HSE06 on r2SCAN geometries predicts that an O atom (bonded to 1 In and 3 Ga; 2.96 Å from the defect) at interstitial H (charge -1; as H on metal; nearest metals Ga at 1.5 Å, Zn at 2.5 Å, In at 2.6 Å, Zn at 2.9 Å and In at 3.3 Å) in amorphous InGaZnO4 (cooled at 270 K/ps) (remark: such values missed their lab check; a learned potential made the glass; usually not the lowest form at this charge) has a nuclear quadrupole coupling constant C_Q of ¹⁷O of 3.27 MHz.

HSE06 on r2SCAN geometries gives an O atom (bonded to 2 In and 2 Ga; 2.81 Å from the defect) at an O vacancy (charge +2; the missing O was bonded to 2 In and 2 Ga; nearest metals Ga at 2.3 Å, In at 2.3 Å, Ga at 2.6 Å, In at 2.6 Å and In at 3.4 Å) in amorphous indium gallium zinc oxide with an atomic ratio of In:Ga:Zn = 4:2:3 (remark: such values missed their lab check; a learned potential made the glass) a nuclear quadrupole coupling constant C_Q of ¹⁷O of 3.02 MHz.